Ba5Pt2In (Fmmm), neutral vacant indium site (VIn), 32-atom host supercell | r²SCAN+rVV10 | electronic density of states near the Fermi level (within about 0.4 eV): 0.775 states/eV per atom
La2Ir4GaSi3 (P-4m2), neutral antisite gallium on the silicon sublattice (GaSi) (5-fold site), 30-atom supercell, referenced to the pure elements | r²SCAN+SOC (remark: doubtful: it includes the strain energy of another functional's geometry) | energy of formation: 0.80 eV
CuNi3Al6 (Amm2) | DFT (PBEsol) | formation energy from the elements: -0.42 eV per atom
Nb8In (I4/mmm), (100) surface, 19.7 Å thick | DFT (r2SCAN) | mean nearest-neighbour distance: 2.793 Å | slab thickness d between the centres of the outermost atoms: 18.12 Å | shortest interatomic contact: 2.632 Å
In4Al4S7I (Cm), distant pair | DFT (LDA) | electronic density of states near the Fermi level (within about 0.4 eV): 0.059 states/eV per atom
TaSiGe (Fmm2) | DFT (LDA) (remark: doubtful: it includes the strain energy of another functional's geometry) | excess enthalpy over a mechanical mixture of I4/mmm TaGe2 and I4/mmm TaSi2: 19.88 meV/atom
CaNiIn2 (Cmcm), (001) surface, 7.5 Å thick | r²SCAN+rVV10 (remark: doubtful: it includes the strain energy of another functional's geometry) | surface energy per unit area: 1.31 J m-2
SrPbTeO6 (P312), neutral oxygen self-interstitial (O_i), 27-atom host supercell | evGW0@r²SCAN | calculated largest eigenvalue gap in the neighborhood of the Fermi level: 3.267 eV | calculated highest occupied to lowest unoccupied eigenvalue gap: 3.267 eV
TaGeSb, (100) thin film, ca. 7 Å thick, in the ordered crystal's own setting | hybrid DFT (HSE06) | electronic density of states near the Fermi level (within about 0.2 eV): 0.635 states/eV per atom
Al3GaSb2As2 (Amm2) | DFT (LDA) (remark: doubtful: it includes the strain energy of another functional's geometry) | formation energy from the elements: -0.18 eV per atom
BaAu (Pnma), copper-for-gold substitution (CuAu), 1 out of 16 | r²SCAN+SOC | electronic density of states near the Fermi level (within about 0.4 eV): 0.641 states/eV per atom
ordered Sc0.2In0.8N (Cm), neutral nitrogen self-interstitial (N_i), 30-atom host supercell | r²SCAN+rVV10 | calculated largest eigenvalue gap in the neighborhood of the Fermi level: 0.507 eV | calculated highest occupied to lowest unoccupied eigenvalue gap: 0.077 eV
Au3In2Sn, (010) film, about 8 Å thick (on the ordered crystal's own axes) | DFT (r2SCAN) | workfunction: 4.08 eV
Ba4MnTaO8 (Cmmm), neutral vacant oxygen site (VO) (next to 1 Mn and 1 Ta), 28-atom host supercell | DFT (r2SCAN) | calculated largest eigenvalue gap in the neighborhood of the Fermi level: 0.700 eV | calculated highest occupied to lowest unoccupied eigenvalue gap: 0.000 eV
V2Ru3Ir3 (P-6m2) | DFT (PBEsol) | electronic density of states near the Fermi level (within about 0.4 eV): 1.047 states/eV per atom
RuRhPtAl3 (Amm2), (010) surface, 6.2 Å thick | hybrid DFT (HSE06) | electronic density of states near the Fermi level (within about 0.2 eV): 0.275 states/eV per atom
Na2CdSiSe2S2 (C2) | AM05 | direction-averaged hole mass mh (harmonic mean): 0.836 m_0 | excess enthalpy over a mechanical mixture of I-42m Na2CdSiSe4 and I-42m Na2CdSiS4: 3.130 meV/atom
NaC (Immm), (010) surface, 13.5 Å film | HSE12 | electron affinity (EA): 1.55 eV
CuMoO4-III (P-1) | v2-sregTM (remark: not the ground state) | magnetic moment per atom: 0.17 Bohr magnetons per atom
Fe3Co2Ni3 (P4mm), (110) surface, 3.4 Å thick | EAM (force field) | surface energy per unit area: 1.83 J m-2
Cu2InAlS2Se2 (C2), As substituting for Se, 1 in 10 | DFT (LDA) (remark: doubtful) | M_tot per cell: 0.387 μB | largest atomic spin magnetic moment: 0.085 μB
Ga2AlP3 (Cm), neutral vacant aluminum site (VAl) (site 1 of 2), 36-atom host supercell | DFT (PBEsol) (remark: doubtful: the moment doesn't fit the electron count, so bands are partly filled on this k-mesh) | M_tot per cell: 1.25 μB | largest atomic spin magnetic moment: 0.212 μB
LuScTa2O8 (C2), neutral vacant oxygen site (VO) (site 1 of 4), 24-atom host supercell | DFT (PBEsol) | calculated largest eigenvalue gap in the neighborhood of the Fermi level: 2.354 eV | calculated highest occupied to lowest unoccupied eigenvalue gap: 1.086 eV
L12 MnPt3 (Pm-3m), iridium-for-platinum substitution (IrPt), Ir doping level: 4.17% | PBEsol+DMFT | highest long-lived on-site d-electron moment in the paramagnetic (PM) phase: 3.872 μB | largest instantaneous d-shell moment m_inst: 3.989 μB